Simulation summary

PBEsol gives MgCu2HfTe4 (I-42m) (-3% biaxial strain in the (001) plane) a lowest optical phonon at the zone centre (negative if imaginary) of 35.10 cm⁻¹. HSE06 predicts that ZnCrF6 (R-3, rhombohedral) (uniaxially strained by -2.4% along [0001]) has a lowest optical phonon at the zone centre (negative if imaginary) of 86.92 cm⁻¹. r2SCAN predicts that Ba3O2Se (P-3m1, trigonal) has a lowest optical phonon at the zone centre (negative if imaginary) of 43.42 cm⁻¹. HSE06 gives NiSn4 (I4/mmm, tetragonal) (-2.4% (001) biaxial strain) a lowest optical phonon at the zone centre (negative if imaginary) of 39.19 cm⁻¹. r2SCAN predicts that HfV2MoO6 (R3, rhombohedral) (remark: doubtful) has a lowest optical phonon at the zone centre (negative if imaginary) of 141.1 cm⁻¹. r2SCAN predicts that Sr4SbBiO (I4mm, tetragonal) has a lowest optical phonon at the zone centre (negative if imaginary) of 59.72 cm⁻¹. HSE12s predicts that AlNbO4 (I41md) (+1.5% shear strain between [001] and [100]) has a lowest optical phonon at the zone centre (negative if imaginary) of 96.56 cm⁻¹. PET-MAD-S 1.6 (machine-learned potential) gives MoAs2 (C2/m) (+1.6% biaxial strain in the (001) plane, other dimensions held) a lowest optical phonon at the zone centre (negative if imaginary) of 136.0 cm⁻¹. PBEsol predicts that TiRuAl4 (Amm2, orthorhombic) has a lowest optical phonon at the zone centre (negative if imaginary) of 150.1 cm⁻¹, an electron-phonon coupling constant λ of 0.267 and an electrons' mean free path at 300 K of 7.973 nm. r2SCAN predicts that Pd2Al (C2/m, monoclinic) has a lowest optical phonon at the zone centre (negative if imaginary) of 86.28 cm⁻¹. PBEsol predicts that MgCd3S3Se (P3m1) (at 1 GPa) has a lowest optical phonon at the zone centre (negative if imaginary) of 31.49 cm⁻¹. PET-OMat-S (machine-learned potential) predicts that ScIr2AgB2 (Cmmm, orthorhombic) has a lowest optical phonon at the zone centre (negative if imaginary) of -54.79 cm⁻¹. PBEsol predicts that HgZnSSe (P3m1, trigonal) has a lowest optical phonon at the zone centre (negative if imaginary) of 31.85 cm⁻¹, a mean lattice thermal conductivity at 300 K of 1.044 W/(m K), a lattice thermal conductivity across the c axis at 300 K of 1.247 W/(m K), a lattice thermal conductivity along the c axis at 300 K of 0.639 W/(m K) and a mean lattice thermal conductivity at 300 K with a single isotope of each element of 1.056 W/(m K). SevenNet-l3i5 (machine-learned potential) predicts that MnIr2 (Cmmm) (+1.2% uniaxial strain along [010]) has a lowest optical phonon at the zone centre (negative if imaginary) of 85.40 cm⁻¹. PBEsol gives Ga4SnAs2Se (I-42m, tetragonal) a lowest optical phonon at the zone centre (negative if imaginary) of 60.47 cm⁻¹. PBEsol gives Ti2Mn3Fe (R-3m, rhombohedral) (with the lattice vectors of Sc2Mn3Fe) a lowest optical phonon at the zone centre (negative if imaginary) of 160.6 cm⁻¹. MACE-MPA-0 (machine-learned potential) gives CsMg4PAs2 (P4/mmm, tetragonal) a lowest optical phonon at the zone centre (negative if imaginary) of 29.22 cm⁻¹. PBEsol gives LiCuSc2Se4 (I-42m, tetragonal) ([100]–[001] shear strain: +5.4%) a lowest optical phonon at the zone centre (negative if imaginary) of 49.37 cm⁻¹, a mean electronic relative permittivity of 7.101 and a long-wavelength refractive index (mean over directions) of 2.665. MACE-MPA-0 (machine-learned potential) predicts that Ag3PdNi (P2/m, monoclinic) (at p = 4 GPa) has a lowest optical phonon at the zone centre (negative if imaginary) of -35.95 cm⁻¹. PET-OMat-S (machine-learned potential) gives BaAgSiGe2 (I4mm) a lowest optical phonon at the zone centre (negative if imaginary) of 89.97 cm⁻¹. r2SCAN predicts that BaSiP2O8 (C2/m, monoclinic) (at p = 6 GPa) has a lowest optical phonon at the zone centre (negative if imaginary) of 96.18 cm⁻¹, a mean electronic relative permittivity of 2.810 and a long-wavelength refractive index (mean over directions) of 1.676. r2SCAN gives Ti2RuZn (P4/mmm, tetragonal) (uniaxially strained by +2% along [001]) a lowest optical phonon at the zone centre (negative if imaginary) of 152.8 cm⁻¹. vdW-DF2 gives LaNi2P2 (I4/mmm) (at 6 GPa) a lowest optical phonon at the zone centre (negative if imaginary) of 65.66 cm⁻¹. PBEsol predicts that Sr2RuCdO6 (C2/m, monoclinic) has a lowest optical phonon at the zone centre (negative if imaginary) of 74.52 cm⁻¹.